First-principles data

Crystal & Space group & Functional & Mean atomic volume [Å³ per atom] \\
\hline
ZrRu2Sn & Fm-3m & DFT (LDA) & 15.9 \\